1. C2/m TaTe2(20-1) on P63/mmc GaS(0001): r2SCAN+rVV10 shortest nearest-neighbor distance across the interface 3.80 Å, interface dipole Δ 0.0704 eV
2. hexagonal AuSn (0001) on a hexagonal Si3N4 (10-10) substrate: r2SCAN+rVV10 shortest nearest-neighbor distance across the interface 2.10 Å, interface dipole Δ -1.97 eV
3. P4/mbm Mo3B2(110) on F-43m ZnS(110): r2SCAN+rVV10 shortest nearest-neighbor distance across the interface 1.87 Å, interface dipole Δ 0.717 eV
4. cubic LaPd3 (111) on a cubic Si (111) substrate: r2SCAN+rVV10 shortest nearest-neighbor distance across the interface 2.42 Å, interface dipole Δ -1.20 eV